Simulation summary

Compound  Symmetry  Case  Theory  Lowest optical phonon frequency at Γ (imaginary shown as negative) [1/cm]
Al₃Ga₂P₄As  Imm2, No. 44  4 GPa  DFT (PBEsol)  71.78